an AlN(10-10)/SiO2(001) (P41212) stack was studied in r2SCAN+rVV10, where its shortest distance across equals 1.77 Å.